First-principles data

| Compound | System | Method | Remark | Result |
|---|---|---|---|---|
| Si(100)-(2×1) surface with every surface dimer terminated by one F per atom | etch step (*Si)2(*SiF)Si• + PF5(g) → (*Si)2(*SiF)SiF + PF4(g) (the dangling bond taking F from PF5), 1.18 nm² supercell | HSE06-D3(BJ)//r2SCAN+rVV10 with a CCSD(T) cluster correction | not checked against measurements; the path was followed in a higher electronic state | ΔE_ads before reaction (negative if bound) -0.26 eV |
| Si0.5Ge0.5(100)-(2×1), with one H on each dimer atom | reaction Si-H* + Ti(OiPr)4 → Si-Ti(OiPr)3* + iPrOH (ligand exchange on a hydrogen-ended surface), 1.22 nm² cell | HSE06-D3(BJ)//r2SCAN+rVV10 | not checked against measurements; one random arrangement of the alloy | adsorption energy of the reactant before it reacts (negative values mean binding) -1.00 eV; net reaction energy including product desorption, from separated reactants to separated products 0.06 eV; ΔE_rxn from the separated reactants to the adsorbed products, prior to desorption -0.30 eV; product desorption energy 0.36 eV |
| H-precovered 4H-SiC(000-1) surface with bilayer steps, bare only where the reaction needs open sites | reaction N2(g) → N2* (addition to dangling bonds; one N atom bonds to each site) at an atom of a step's edge and the lower terrace's nearest (bare Si and bare C), 2.62 nm² supercell | rev-vdW-DF2//r2SCAN+rVV10 | not checked against measurements; one of the step's bonds has already formed | adsorption energy of the reactant before it reacts (negative values mean binding) -0.44 eV |
| clean Si(001)-2x1, one Ga in the nearest non-bonded like site of the top layer | reaction SiH3CH3(g) → SiH2CH3* + H* (dissociative adsorption) at the two atoms of one dimer (bare Si and bare Si), 2.36 nm² supercell | RPBE//r2SCAN+rVV10 | not checked against measurements | adsorption energy of the reactant before it reacts (negative values mean binding) -0.01 eV; reaction energy with the separated reactants as the zero of energy, to the product -1.64 eV |
| amorphous SiO2 surface with an OH density of 4.1 nm⁻² | etch step (*O)3Si(OH) + HCl(g) → (*O)3SiCl + H2O(g) (HCl replacing OH), site with one Si atom initially bonded to four O atoms (1.60, 1.63, 1.64, 1.64 Å), 1.45 nm² surface cell | r2SCAN+rVV10 | not checked against measurements; one patch of a glass that a learned potential made; one site of one small amorphous model; the surface is metastable, as it has a lower form | ΔE_ads before reaction (negative if bound) -0.39 eV; reaction energy ΔE = E(separated products) − E(separated reactants) 0.25 eV; overall reaction energy at the most favorable site found, separated reactants to separated products 0.19 eV; ΔE_rxn (separated reactants → adsorbed products, before desorption) 0.00 eV; E_des of the gaseous product 0.24 eV |
| bare α-Al2O3(0001) | etch step CHF3(g) → CF2 (near the surface, with no covalent bond to it) + F (on 1 Al) + H (on 1 O) (CHF3 breaking its C-F bond), 1.37 nm² cell | rev-vdW-DF2//r2SCAN+rVV10 | not checked against measurements | ΔE_ads before reaction (negative if bound) -0.68 eV; reaction energy with the separated reactants as the zero of energy -0.16 eV |
| bare monoclinic HfO2(001) | etch step *HfBr2 + HBr(g) → *HfBr2-Br + H (on 1 O) (HBr splitting its H-Br bond; once the site has reacted with 2 HBr), 1.06 nm² cell | HSE06-D3(BJ)//r2SCAN+rVV10 | not checked against measurements; the surface is metastable, as it has a lower form | ΔE_ads before reaction (negative if bound) -0.39 eV |
| (100) germanium with a 2×1 dimer reconstruction and every dimer atom singly H-terminated | etch step (*Ge)2(*GeH)GeH + MeOH(g) → (*Ge)2(*GeH)Ge(OCH3) + H2(g) (MeOH replacing H), cell area 1.28 nm² | r2SCAN+rVV10 | not checked against measurements | ΔE_ads prior to reaction (< 0 when bound) -0.31 eV; reaction energy ΔEr (free reactants → free products) -0.19 eV; ΔE (separated reactants → adsorbed products) -0.25 eV; desorption energy of the gas-phase product 0.06 eV |
| monolayer h-BN | reaction HfCl4 → HfCl3* + Cl* (dissociative adsorption), cell area 1.35 nm² | r2SCAN+rVV10 | not checked against measurements | ΔE_ads of the pre-reaction complex (negative when bound) -0.41 eV; E_rxn of the product vs. separated reactants 2.13 eV |
| β-Si3N4(0001) with 6.0 NH2 and 6.0 NH per nm² | reaction N-H* + SiHCl3 → N-SiCl3* + H2 (first ligand exchange), 1.50 nm² cell | RPBE//r2SCAN+rVV10 | not checked against measurements | ΔE_ads of the pre-reaction complex (negative when bound) 0.42 eV; reaction energy after byproduct desorption, relative to the separated reactants -0.28 eV; energy of the adsorbed products relative to the separated reactants, prior to desorption -0.27 eV; gaseous product desorption energy -0.02 eV |
| adsorbate-free GaN(10-10) | etch step *NH + HF(g) → F (on 1 Ga) + *NH-H (HF splitting its H-F bond; once the site has reacted with 1 HF), cell area 0.99 nm² | r2SCAN+rVV10 | not checked against measurements | ΔE_ads prior to reaction (< 0 when bound) -1.27 eV; product energy minus the sum of the isolated reactant energies -1.43 eV |
| bare monoclinic ZrO2(-111) | reaction HfCl4 → HfCl3* + Cl* (dissociative adsorption), 1.33 nm² supercell | RPBE//r2SCAN+rVV10 | not checked against measurements | adsorption energy of the reactant before it reacts (negative values mean binding) -1.01 eV; reaction energy with the separated reactants as the zero of energy, to the product -0.90 eV; energy change from the separated reactants to the product, at the best site located -1.04 eV |
| unpassivated Au(111) surface | reaction MoO2Cl2 → MoO2Cl* + Cl* (dissociative adsorption), 1.16 nm² supercell | rev-vdW-DF2//r2SCAN+rVV10 | not checked against measurements | adsorption energy of the reactant before it reacts (negative values mean binding) -0.42 eV; reaction energy with the separated reactants as the zero of energy, to the product -0.09 eV |
| hydroxylated β-Ga2O3 substrate, (010) face, OH site density 5.8 nm^-2 (terminal) and 5.8 nm^-2 (bridging) | reaction O-H* + SiMe3(NMe2) → O-SiMe3* + HNMe2 (first ligand exchange), 1.37 nm² supercell | r2SCAN+rVV10 | not checked against measurements | adsorption energy of the reactant before it reacts (negative values mean binding) -0.95 eV; net reaction energy including product desorption, from separated reactants to separated products -0.98 eV |